First-principles data

Task: estimate the r²SCAN result for Sr3Ag4Sn4 (Immm).
Answer: imaginary dielectric function ε$_{2}$ (interband only) at 3 eV 15 and imaginary dielectric function ε$_{2}$ (interband only) at 5 eV 4.9